Calculated properties

- Cu6Ni (space group R-3): rMS-RPBEl V/N 11.3 Å^3/atom
- Co3Hf2Y2 (space group R-3m): SevenNet-0 (machine-learned potential) (remark: doubtful: it relaxed to a cell whose proportions differ from the given one's by over 8%) V/N 20.4 Å^3/atom